Calculated properties

compound	symmetry	system	expt.	functional	remark	result
NbW3S3Se5	Pm	neutral Se vacancy (site 4 of 5), 24-atom cell	-	GFN1-xTB (tight binding)	doubtful: the average over energy may be far from the value at the Fermi level itself, and can even change the other way	D(E) averaged from about 0.4 eV below to about 0.4 eV above EF 0.189 states/eV per atom
Tl3BO3	P63/m	Ga_B defect, sublattice concentration 1/4	-	evGW@r2SCAN	-	computed widest band gap in the vicinity of the Fermi level 2.080 eV; computed HOMO-LUMO energy gap ΔEHL 2.080 eV
PbTe	P63/mmc	-	PbTe (rocksalt, Fm-3m): smallest direct gap = 0.32 eV (300 K)	HISS	-	computed direct band gap 0.610 eV
Ti5TaIr2	P-4m2	neutral Ir_Ti defect (site 1 of 2), 32-atom supercell, elemental reference states	-	DFT-HSE06	doubtful: it includes the strain energy of another functional's geometry	defect formation energy -1.32 eV
Hg5S2Te3	I-4m2	(100) surface, 6.7 Å film	-	DFT (LDA)	doubtful: the cell's symmetry or starting geometry may have kept it from a lower structure	E_vac − E_CBM 4.97 eV
MgLa2Al7	P-4m2	Ga_Al defect (site 1 of 5), sublattice concentration 1/28	-	DFT-r2SCAN	-	D(E) averaged from about 0.4 eV below to about 0.4 eV above EF 0.440 states/eV per atom
CsNa2H2F	Immm	neutral V_H defect, 30 atoms per supercell	-	DFT-r2SCAN	-	average outward displacement of the defect's nearest neighbors 0.057 angstrom; largest host-atom relaxation distance 0.064 angstrom
U2Ir2Sn	P4/mbm	(100) surface, d_slab = 11.4 Å	-	BEEF-vdW	-	D(E) averaged from about 0.2 eV below to about 0.2 eV above EF 1.907 states/eV per atom; DOS spin polarization near EF 64.80 %; highest spin magnetic moment among all atomic sites 2.394 μB
In3Ga2P5	C2	Se_P defect (site 1 of 3), sublattice concentration 1/15	-	DFT-r2SCAN	-	computed widest band gap in the vicinity of the Fermi level 1.266 eV; computed HOMO-LUMO energy gap ΔEHL 0.000 eV
In5GaAs4Sb2	Pmm2	Sn_In defect (site 1 of 5), sublattice concentration 1/10	-	DFT-r2SCAN	doubtful	energy of substitution 1.03 eV
TaMo4CN4	P3m1	-	-	WC	-	D(E) averaged from about 0.4 eV below to about 0.4 eV above EF 0.407 states/eV per atom
Pt5NiGe3	Cm	-	-	DFT-PBEsol	-	D(E) averaged from about 0.4 eV below to about 0.4 eV above EF 0.271 states/eV per atom
InGa2AlAs4	Amm2	neutral Ga_As defect (next to 2 Ga and 2 In), 64-atom supercell, elemental reference states	-	DFT-r2SCAN	-	defect formation energy 2.16 eV
SrTiSn3	P63/mmc	(11-20) surface, 6.9 Å film	-	DFT-r2SCAN	-	surface energy per unit area 0.98 J/m²
Cd2Hg4Zn6Te3Se9	Fmm2	-	-	N12	doubtful: it includes the strain energy of another functional's geometry	energy relative to the composition-weighted average of CdHg2Zn3Se6 and CdHg2Zn3Te6 in their Pmm2 forms 9.297 meV atom⁻¹
SrCu3Ge2	C2/m	-	-	r2SCAN+D3(BJ)+SOC	-	D(E) averaged from about 0.4 eV below to about 0.4 eV above EF 0.384 states/eV per atom